When orthorhombic PtRb₂As₂ (space group Cmcm, orthorhombic) is calculated with r2SCAN+rVV10, the formation energy is -0.4 eV/atom. We ran r²SCAN on a (011̄5) slab of rhombohedral SnTiAlLaO₆ (space group R3, rhombohedral) (remark: may be polar) and found that its surface energy is 1.3 J/m2. We ran r2SCAN+U on Ti4O7 (space group P1) and found that its largest atomic moment is 0.62 μB, its magnetisation is 0.00 T and its lead of parallel spins over the best other order is -2 meV per magnetic atom. We ran PBEsol on trigonal In₆AgPt₃ (space group P3̄m1, trigonal) and found that its volume is 20 Å³/atom.